| formula | space group | method | result | experiment |
|---|---|---|---|---|
| lanthanum molybdenum oxide La₂MoO₆ | C2/c, monoclinic | PBE | volumetric mass density 5.70 g/cm³; E_hull (compound itself excluded from the hull) 51 meV atom⁻¹; crystal binding energy relative to isolated atoms 6.62 eV per atom | - |
| Co-Ni-Ga compound Co₂NiGa | I4̄m2, tetragonal | PBE | volumetric mass density 8.89 g/cm³; E_hull (compound itself excluded from the hull) 63 meV atom⁻¹; crystal binding energy relative to isolated atoms 4.49 eV per atom; electronic density of states at the Fermi level N(EF) 1.00 per eV per atom | - |
| gallium tantalum oxide GaTaO₄ | Pnc2, orthorhombic | r²SCAN+rVV10 | volumetric mass density 8.25 g/cm³; crystal binding energy relative to isolated atoms 6.51 eV per atom | - |
| cesium nickel oxide CsNiO | Cmcm, orthorhombic | r2SCAN | volumetric mass density 4.57 g/cm³; E_hull (compound itself excluded from the hull) 46 meV atom⁻¹; crystal binding energy relative to isolated atoms 3.77 eV per atom | - |
| tulameenite (FePt₂Cu) | - | r²SCAN+rVV10 | volumetric mass density 15.64 g/cm³; E_hull (compound itself excluded from the hull) 21 meV atom⁻¹; crystal binding energy relative to isolated atoms 5.62 eV per atom; electronic density of states at the Fermi level N(EF) 0.28 per eV per atom | density = 14.9 g/cm³ (tulameenite) |
| ScTiGe | Pnma | PBEsol | volumetric mass density 5.08 g/cm³; electronic density of states at the Fermi level N(EF) 1.21 per eV per atom | - |
| SrCaN | R3m | r²SCAN+rVV10 | volumetric mass density 2.98 g/cm³; E_hull (compound itself excluded from the hull) 19 meV atom⁻¹; crystal binding energy relative to isolated atoms 3.79 eV per atom; electronic density of states at the Fermi level N(EF) 0.28 per eV per atom | - |
| Ti-Mn-Al compound Ti₄MnAl₈ | Cmmm, orthorhombic | r2SCAN | volumetric mass density 3.70 g/cm³; crystal binding energy relative to isolated atoms 4.26 eV per atom; electronic density of states at the Fermi level N(EF) 0.482 per eV per atom | - |
| barium uranium titanium oxide BaUTiO₆ | P2₁/c, monoclinic | r²SCAN+U | volumetric mass density 6.18 g/cm³; E_hull (compound itself excluded from the hull) -2 meV atom⁻¹ | - |
| sodium copper oxide NaCu₂O₂ | Pnma, orthorhombic | r2SCAN | volumetric mass density 5.12 g/cm³; E_hull (compound itself excluded from the hull) -30 meV atom⁻¹; crystal binding energy relative to isolated atoms 3.91 eV per atom | - |
| molybdenum manganese cobalt boride Mo₃MnCo₂B₄ | Pmm2, orthorhombic | r2SCAN | volumetric mass density 8.45 g/cm³; crystal binding energy relative to isolated atoms 5.84 eV per atom; electronic density of states at the Fermi level N(EF) 0.45 per eV per atom | - |
| MoTe2 | P31m | r²SCAN+D4 | volumetric mass density 7.42 g/cm³; E_hull (compound itself excluded from the hull) 138 meV atom⁻¹; electronic density of states at the Fermi level N(EF) 0.21 per eV per atom | MoTe2 (P63/mmc): density = 7780 kg/m³ |
| Br1 Cs1 I1 | I4/mmm, tetragonal | r²SCAN+rVV10 | volumetric mass density 4.00 g/cm³; E_hull (compound itself excluded from the hull) 30 meV atom⁻¹; crystal binding energy relative to isolated atoms 2.60 eV per atom | - |
| F2 N3 P2 Rb1 | P31m, trigonal | r2SCAN | volumetric mass density 3.29 g/cm³; E_hull (compound itself excluded from the hull) -30 meV atom⁻¹; crystal binding energy relative to isolated atoms 4.47 eV per atom | - |
| As1 K1 Te2 | R3̄m, rhombohedral | r²SCAN+rVV10 | volumetric mass density 4.83 g/cm³; E_hull (compound itself excluded from the hull) 68 meV atom⁻¹; crystal binding energy relative to isolated atoms 2.72 eV per atom | - |
| NaY(CO3)2 | R-3c | r2SCAN | volumetric mass density 3.20 g/cm³; E_hull (compound itself excluded from the hull) 25 meV atom⁻¹; crystal binding energy relative to isolated atoms 6.01 eV per atom | - |
| potassium oxide K₂O | R3̄m, rhombohedral | rev-vdW-DF2 | volumetric mass density 2.13 g/cm³; E_hull (compound itself excluded from the hull) 58 meV atom⁻¹ | K2O (phase not stated): density = 2.32 g/cm³ (293 K, cubic) |
| Rb-Ag compound RbAg | Pm3̄m, cubic | r2SCAN | volumetric mass density 4.21 g/cm³; crystal binding energy relative to isolated atoms 1.65 eV per atom; electronic density of states at the Fermi level N(EF) 0.11 per eV per atom | - |
| CsMnFeAs2 | Cccm | r2SCAN | volumetric mass density 5.11 g/cm³; crystal binding energy relative to isolated atoms 3.41 eV per atom | - |
| Nb8Sb | R-3 | PBE | volumetric mass density 8.65 g/cm³; E_hull (compound itself excluded from the hull) 63 meV atom⁻¹; crystal binding energy relative to isolated atoms 6.58 eV per atom; electronic density of states at the Fermi level N(EF) 1.05 per eV per atom | - |
| lanthanum uranium oxide La₂UO₆ | P3̄m1, trigonal | r2SCAN | volumetric mass density 7.82 g/cm³; E_hull (compound itself excluded from the hull) -65 meV atom⁻¹; crystal binding energy relative to isolated atoms 7.05 eV per atom | - |
| Ba2CuGe2O7 | P-421m | r2SCAN | volumetric mass density 5.03 g/cm³; E_hull (compound itself excluded from the hull) 27 meV atom⁻¹; crystal binding energy relative to isolated atoms 5.15 eV per atom | - |
| Ca3WO6 | P21/c | PBE | volumetric mass density 5.05 g/cm³; E_hull (compound itself excluded from the hull) 24 meV atom⁻¹; crystal binding energy relative to isolated atoms 6.10 eV per atom | - |
| rubidium lead oxide RbPb₂O₄ | P2/m, monoclinic | r2SCAN | volumetric mass density 6.71 g/cm³; crystal binding energy relative to isolated atoms 3.66 eV per atom; electronic density of states at the Fermi level N(EF) 0.24 per eV per atom | - |